First-principles data

crystal	space group	case	theory	remark	result
aluminum nitride	P63mc, #186	periodically ordered alloy containing 1 C_N per 8 N lattice sites, wurtzite structure, neutral Al8N7C cell of symmetry Cm, in shear on (10-10) along [-12-10], other stresses relaxed	DFT-r2SCAN	the cell distorts with no load, and only one orientation of that was followed	E_strain at shear strain γ = 1.4% 0.7 meV atom⁻¹; E_strain at shear strain γ = 3.5% 4.5 meV atom⁻¹; E_strain at shear strain γ = 7% 18.0 meV atom⁻¹; E_strain at shear strain γ = 10.5% 40.2 meV atom⁻¹; E_strain at shear strain γ = 14% 70.1 meV atom⁻¹; E_strain at shear strain γ = 17.5% 106.1 meV atom⁻¹
WSi2	I4/mmm	C11b structure, in uniaxial strain normal to (001), lateral lattice held	DFT-r2SCAN	past the first instability in r2SCAN	energy relative to the unstrained structure at 12% tensile strain 239.3 meV atom⁻¹; energy relative to the unstrained structure at 15% tensile strain 336.8 meV atom⁻¹; energy relative to the unstrained structure at 18% tensile strain 436.2 meV atom⁻¹; energy relative to the unstrained structure at 21% tensile strain 533.1 meV atom⁻¹
tungsten	Im-3m, #229	under uniaxial tension along [221], all other stress components relaxed	DFT-r2SCAN	-	energy relative to the unstrained structure at 15% tensile strain 296.7 meV atom⁻¹; energy relative to the unstrained structure at 17.5% tensile strain 380.1 meV atom⁻¹; energy relative to the unstrained structure at 20% tensile strain 469.0 meV atom⁻¹; energy relative to the unstrained structure at 22.5% tensile strain 562.2 meV atom⁻¹; energy relative to the unstrained structure at 25% tensile strain 658.2 meV atom⁻¹; energy relative to the unstrained structure at 27.5% tensile strain 754.9 meV atom⁻¹
C	Fd-3m	in tension along [211], other stresses relaxed	DFT-r2SCAN	-	energy relative to the unstrained structure at 15% tensile strain 326.2 meV atom⁻¹
nickel monoaluminide	Pm-3m, #221	under uniaxial tension along [100], all other stress components relaxed	DFT-r2SCAN	past the first instability in r2SCAN	energy relative to the unstrained structure at 40% tensile strain 338.4 meV atom⁻¹; energy relative to the unstrained structure at 42.5% tensile strain 388.6 meV atom⁻¹; energy relative to the unstrained structure at 45% tensile strain 442.2 meV atom⁻¹; energy relative to the unstrained structure at 47.5% tensile strain 498.7 meV atom⁻¹; energy relative to the unstrained structure at 50% tensile strain 557.6 meV atom⁻¹; energy relative to the unstrained structure at 52.5% tensile strain 618.6 meV atom⁻¹
aluminum	Fm-3m, #225	under equibiaxial tensile strain in the (100) plane, relaxed along the normal	DFT-r2SCAN	-	strain energy at 9.5% biaxial strain 90.9 meV atom⁻¹; strain energy at 10% biaxial strain 97.8 meV atom⁻¹
ruthenium aluminide	Pm-3m, #221	under equibiaxial tensile strain in the (110) plane, relaxed along the normal	DFT-r2SCAN	run without spin, though a magnetic state lies lower at the highest stress	strain energy at 0.8% biaxial strain 2.1 meV atom⁻¹; strain energy at 2% biaxial strain 13.1 meV atom⁻¹; strain energy at 4% biaxial strain 49.5 meV atom⁻¹; strain energy at 6% biaxial strain 104.6 meV atom⁻¹
elemental silver	Fm-3m, #225	pure shear stress on the (111) plane in the [11-2] direction	DFT-r2SCAN	-	E_strain at shear strain γ = 17.5% 17.8 meV atom⁻¹; E_strain at shear strain γ = 21% 22.2 meV atom⁻¹
silicon	Fd-3m, #227	one-dimensional strain normal to (111), laterally clamped	DFT-r2SCAN	-	energy relative to the unstrained structure at 1.2% tensile strain 1.9 meV atom⁻¹; energy relative to the unstrained structure at 3% tensile strain 11.3 meV atom⁻¹; energy relative to the unstrained structure at 6% tensile strain 43.2 meV atom⁻¹; energy relative to the unstrained structure at 9% tensile strain 92.5 meV atom⁻¹; energy relative to the unstrained structure at 12% tensile strain 155.4 meV atom⁻¹; energy relative to the unstrained structure at 15% tensile strain 228.1 meV atom⁻¹
hafnia	P21/c, #14	baddeleyite type, a < b < c, β = 100°, shear plane (110), shear direction [00-1], all other σ_ij = 0	DFT-r2SCAN	-	E_strain at shear strain γ = 1.4% 0.6 meV atom⁻¹; E_strain at shear strain γ = 3.5% 4.0 meV atom⁻¹; E_strain at shear strain γ = 7% 15.8 meV atom⁻¹; E_strain at shear strain γ = 8.8% 24.4 meV atom⁻¹; E_strain at shear strain γ = 10.5% 34.5 meV atom⁻¹; E_strain at shear strain γ = 11.3% 39.4 meV atom⁻¹
Rh	Fm-3m	in shear on (111) along [1-10], other stresses relaxed	DFT-r2SCAN	-	E_strain at shear strain γ = 1.4% 1.2 meV atom⁻¹; E_strain at shear strain γ = 3.5% 7.5 meV atom⁻¹; E_strain at shear strain γ = 7% 29.2 meV atom⁻¹; E_strain at shear strain γ = 10.5% 62.6 meV atom⁻¹; E_strain at shear strain γ = 12.2% 82.5 meV atom⁻¹; E_strain at shear strain γ = 14% 103.3 meV atom⁻¹
Nb	Im-3m	in tension along [110], other stresses relaxed	DFT-r2SCAN	the structure may change to another form before the highest stress	energy relative to the unstrained structure at 3.1% tensile strain 1.8 meV atom⁻¹; energy relative to the unstrained structure at 3.8% tensile strain 2.4 meV atom⁻¹; energy relative to the unstrained structure at 5% tensile strain 4.7 meV atom⁻¹; energy relative to the unstrained structure at 7.5% tensile strain 15.5 meV atom⁻¹; energy relative to the unstrained structure at 10% tensile strain 33.9 meV atom⁻¹; energy relative to the unstrained structure at 12.5% tensile strain 60.8 meV atom⁻¹
cobalt disilicide	Fm-3m, #225	fluorite lattice, pulled along [111], free to deform laterally and in shear	DFT-r2SCAN	the structure may change to another form before the highest stress	energy relative to the unstrained structure at 22.5% tensile strain 277.9 meV atom⁻¹
zirconium mononitride	Fm-3m, #225	pure shear stress on the (111) plane in the [11-2] direction	DFT-r2SCAN	past the first instability in r2SCAN	E_strain at shear strain γ = 49% 1058.6 meV atom⁻¹; E_strain at shear strain γ = 52.5% 1169.0 meV atom⁻¹
calcium fluoride	Fm-3m, #225	fluorite phase, (001)[100] shear deformation with the remaining strain components free to relax	DFT-r2SCAN	-	E_strain at shear strain γ = 1.4% 0.3 meV atom⁻¹; E_strain at shear strain γ = 3.5% 1.8 meV atom⁻¹; E_strain at shear strain γ = 7% 7.2 meV atom⁻¹; E_strain at shear strain γ = 10.5% 16.3 meV atom⁻¹; E_strain at shear strain γ = 14% 29.0 meV atom⁻¹; E_strain at shear strain γ = 17.5% 45.2 meV atom⁻¹
gallium(III) arsenide	F-43m, #216	pure shear stress on the (110) plane in the [1-10] direction	DFT-r2SCAN	-	E_strain at shear strain γ = 21% 98.6 meV atom⁻¹; E_strain at shear strain γ = 24.5% 131.4 meV atom⁻¹; E_strain at shear strain γ = 28% 167.4 meV atom⁻¹; E_strain at shear strain γ = 31.5% 205.6 meV atom⁻¹; E_strain at shear strain γ = 35% 245.2 meV atom⁻¹; E_strain at shear strain γ = 38.5% 285.7 meV atom⁻¹
TaN	P-6m2	WC-type structure, in uniaxial strain normal to (10-10), lateral lattice held	DFT-r2SCAN	-	energy relative to the unstrained structure at 18% tensile strain 508.9 meV atom⁻¹; energy relative to the unstrained structure at 21% tensile strain 639.9 meV atom⁻¹; energy relative to the unstrained structure at 24% tensile strain 764.9 meV atom⁻¹
Ir	Fm-3m	in shear on (111) along [11-2], other stresses relaxed	DFT-r2SCAN	past the first instability in r2SCAN	E_strain at shear strain γ = 12.2% 122.0 meV atom⁻¹; E_strain at shear strain γ = 14% 152.5 meV atom⁻¹; E_strain at shear strain γ = 15% 170.7 meV atom⁻¹; E_strain at shear strain γ = 17.5% 213.8 meV atom⁻¹
molybdenum	Im-3m, #229	one-dimensional strain normal to (110), laterally clamped	DFT-r2SCAN	-	energy relative to the unstrained structure at 1.2% tensile strain 2.9 meV atom⁻¹; energy relative to the unstrained structure at 3% tensile strain 17.7 meV atom⁻¹; energy relative to the unstrained structure at 6% tensile strain 67.1 meV atom⁻¹; energy relative to the unstrained structure at 9% tensile strain 142.1 meV atom⁻¹; energy relative to the unstrained structure at 12% tensile strain 237.0 meV atom⁻¹; energy relative to the unstrained structure at 15% tensile strain 345.7 meV atom⁻¹
NiSi	Pnma	MnP-type structure, axes b < a < c, in biaxial tension in (010), equal strains in the plane, free along its normal	DFT-r2SCAN	-	strain energy at 16% biaxial strain 197.9 meV atom⁻¹; strain energy at 17% biaxial strain 227.3 meV atom⁻¹; strain energy at 17.6% biaxial strain 244.6 meV atom⁻¹; strain energy at 18% biaxial strain 257.6 meV atom⁻¹; strain energy at 18.5% biaxial strain 272.6 meV atom⁻¹; strain energy at 19% biaxial strain 286.5 meV atom⁻¹
silicon dioxide	P3121, #152	α-quartz, uniaxial compression along [0001], all other stress components relaxed	DFT-r2SCAN	past the first instability in r2SCAN	deformation energy (24% compressive strain) 237.1 meV atom⁻¹
TaAl3	I4/mmm	D022 structure, in shear on (010) along [100], other stresses relaxed	DFT-r2SCAN	-	E_strain at shear strain γ = 21% 279.2 meV atom⁻¹; E_strain at shear strain γ = 24.5% 362.9 meV atom⁻¹; E_strain at shear strain γ = 28% 447.5 meV atom⁻¹; E_strain at shear strain γ = 31.5% 528.2 meV atom⁻¹
titanium mononitride	Fm-3m, #225	under uniaxial tension along [111], all other stress components relaxed	DFT-r2SCAN	-	energy relative to the unstrained structure at 15% tensile strain 272.0 meV atom⁻¹
STO	Pm-3m, #221	Pm-3m perovskite, shear plane (110), shear direction [1-10], all other stresses zero	DFT-r2SCAN	in r2SCAN the structure is unstable, or nearly so, even before it's strained	E_strain at shear strain γ = 21% 176.9 meV atom⁻¹; E_strain at shear strain γ = 24.5% 231.3 meV atom⁻¹; E_strain at shear strain γ = 28% 288.5 meV atom⁻¹; E_strain at shear strain γ = 31.5% 347.6 meV atom⁻¹; E_strain at shear strain γ = 35% 406.9 meV atom⁻¹; E_strain at shear strain γ = 38.5% 465.6 meV atom⁻¹
aluminum arsenide	F-43m, #216	under uniaxial tension along [111], all other stress components relaxed	DFT-r2SCAN	-	energy relative to the unstrained structure at 1% tensile strain 1.0 meV atom⁻¹; energy relative to the unstrained structure at 2.5% tensile strain 6.1 meV atom⁻¹; energy relative to the unstrained structure at 5% tensile strain 23.9 meV atom⁻¹; energy relative to the unstrained structure at 7.5% tensile strain 52.3 meV atom⁻¹; energy relative to the unstrained structure at 10% tensile strain 89.7 meV atom⁻¹; energy relative to the unstrained structure at 12.5% tensile strain 134.3 meV atom⁻¹
indium(III) phosphide	F-43m, #216	under [110] uniaxial compressive stress	DFT-r2SCAN	-	deformation energy (0.8% compressive strain) 0.5 meV atom⁻¹; deformation energy (2% compressive strain) 3.0 meV atom⁻¹; deformation energy (4% compressive strain) 12.6 meV atom⁻¹; deformation energy (6% compressive strain) 29.3 meV atom⁻¹; deformation energy (8% compressive strain) 53.8 meV atom⁻¹; deformation energy (10% compressive strain) 87.0 meV atom⁻¹
niobium trialuminide	I4/mmm, #139	D022 structure, in tension along [110], other stresses relaxed	DFT-r2SCAN	-	energy relative to the unstrained structure at 1% tensile strain 1.6 meV atom⁻¹; energy relative to the unstrained structure at 2.5% tensile strain 9.2 meV atom⁻¹; energy relative to the unstrained structure at 5% tensile strain 34.2 meV atom⁻¹; energy relative to the unstrained structure at 7.5% tensile strain 71.5 meV atom⁻¹; energy relative to the unstrained structure at 10% tensile strain 118.2 meV atom⁻¹; energy relative to the unstrained structure at 12.5% tensile strain 171.9 meV atom⁻¹
lanthana	P-3m1, #164	A-type structure, in shear on (0001) along [-12-10], other stresses relaxed	DFT-r2SCAN	the indices depend on the axes' setting, which may be turned 180° about c from the usual one	E_strain at shear strain γ = 1.4% 0.4 meV atom⁻¹; E_strain at shear strain γ = 3.5% 2.5 meV atom⁻¹; E_strain at shear strain γ = 7% 9.9 meV atom⁻¹; E_strain at shear strain γ = 10.5% 21.6 meV atom⁻¹; E_strain at shear strain γ = 14% 36.5 meV atom⁻¹; E_strain at shear strain γ = 17.5% 53.1 meV atom⁻¹
ZrO2	P42/nmc	tetragonal structure, in shear on (010) along [001], other stresses relaxed	DFT-r2SCAN	-	E_strain at shear strain γ = 1.4% 0.2 meV atom⁻¹; E_strain at shear strain γ = 2.4% 0.6 meV atom⁻¹; E_strain at shear strain γ = 3% 0.8 meV atom⁻¹; E_strain at shear strain γ = 3.5% 1.1 meV atom⁻¹; E_strain at shear strain γ = 4.4% 1.5 meV atom⁻¹; E_strain at shear strain γ = 5.2% 2.0 meV atom⁻¹
germanium	Fd-3m, #227	periodically ordered alloy containing 1 Si_Ge per 2 Ge lattice sites, GeSi (F-43m), uncharged cell, pure shear stress on (111) along [11-2], other stresses zero	DFT-r2SCAN	-	E_strain at shear strain γ = 1.4% 0.7 meV atom⁻¹; E_strain at shear strain γ = 3.5% 4.4 meV atom⁻¹; E_strain at shear strain γ = 7% 17.0 meV atom⁻¹; E_strain at shear strain γ = 10.5% 36.8 meV atom⁻¹; E_strain at shear strain γ = 14% 62.6 meV atom⁻¹; E_strain at shear strain γ = 17.5% 93.1 meV atom⁻¹
silicon nitride	P63/m, #176	β-Si3N4-type phase, (01-10)[0001] slip system, shear with all other strains free to relax	DFT-r2SCAN	-	E_strain at shear strain γ = 21% 149.4 meV atom⁻¹; E_strain at shear strain γ = 23.1% 178.6 meV atom⁻¹; E_strain at shear strain γ = 23.8% 189.6 meV atom⁻¹; E_strain at shear strain γ = 24.5% 199.1 meV atom⁻¹; E_strain at shear strain γ = 24.9% 205.6 meV atom⁻¹
lithium tantalate	R3c, #161	LiNbO3 prototype, [10-10] compression, all other stresses zero	DFT-r2SCAN	-	deformation energy (0.8% compressive strain) 0.5 meV atom⁻¹; deformation energy (2% compressive strain) 3.2 meV atom⁻¹; deformation energy (4% compressive strain) 12.5 meV atom⁻¹; deformation energy (6% compressive strain) 28.6 meV atom⁻¹; deformation energy (8% compressive strain) 51.7 meV atom⁻¹; deformation energy (10% compressive strain) 82.4 meV atom⁻¹